First-principles data

## gas-phase reaction TiCp(NEt2)3 → TiCp(NEt2)2 + NEt2
a collision-limit estimate on ωB97M(2)//PBE0-D3(BJ) results
remark: not checked against measurements
maximum possible log10 k∞ at 200 °C, k∞ in s⁻¹: -9.2
maximum possible log10 k∞ at 300 °C, k∞ in s⁻¹: -3.9
maximum possible log10 k∞ at 400 °C, k∞ in s⁻¹: -0.2

## 4-layer stack of InSe in AbbA BccB CaaC BccB stacking, sites lettered from the bottom, anions in capitals
rev-vdW-DF2 results
remark: not checked against measurements
cell parameter a (kept at the isolated-layer value): 4.035 angstrom
interlayer binding energy per interface: 15.87 meV/Å²
potential step ΔV (upper minus lower vacuum): -6.5 mV
OOP 2D polarization (positive when pointing up): -0.058 pC/m